Simulation summary

Compound; System; Functional; Remark; Electronic energy of the S = 1/2 state relative to the S = 3/2 state [eV]
gaseous IrCl4; name: iridium tetrachloride; PBE0-D3(BJ)//ωB97X-D3(BJ); -; 0.29
gaseous MoCl2Br2⁻; quartet, anion of: dibromodichloromolybdenum; PBE0-D3(BJ)//ωB97X-D3(BJ); the doublet is spin-contaminated, so the true gap may differ much; 0.50
gaseous Ru(CO)⁺; quartet, cation of: carbonylruthenium; ωB97M-V//ωB97X-D3(BJ); the doublet is spin-contaminated, so the true gap may differ much; 0.39
gaseous Co(NH2)⁻; quartet, anion of: amidocobalt; PBE0-D3(BJ)//ωB97X-D3(BJ); the doublet is spin-contaminated, so the true gap may differ much; 0.49
gaseous RuF6⁺; quartet, cation of: ruthenium hexafluoride; r²SCAN-D4//ωB97X-D3(BJ); "the doublet is spin-contaminated, so the true gap may differ much; a ground state's spin is unsure; the ion may have a lower form"; 0.00
gaseous WCp2⁺; quartet, cation of: bis(cyclopentadienyl)tungsten; ωB97M-V//ωB97X-D3(BJ); the doublet is spin-contaminated, so the true gap may differ much; 0.54
gaseous TiCp; name: (cyclopentadienyl)titanium; PBE0-D3(BJ)//ωB97X-D3(BJ); "the doublet is spin-contaminated, so the true gap may differ much; a ground state's spin is unsure"; 0.26
gaseous Mo(dmae)2⁺; quartet, cation of: bis(2-dimethylaminoethoxo)molybdenum; PBE0-D3(BJ)//ωB97X-D3(BJ); the doublet is spin-contaminated, so the true gap may differ much; 0.61